Simulation summary

DFT (r2SCAN) gives NbAlB (Cmcm, #63) a modulus of rigidity of 132 GPa and an E-modulus of 322 GPa.
r2SCAN+rVV10 gives Au₂TlP₂ (Cmcm, #63) a modulus of rigidity of 29 GPa and an E-modulus of 78 GPa.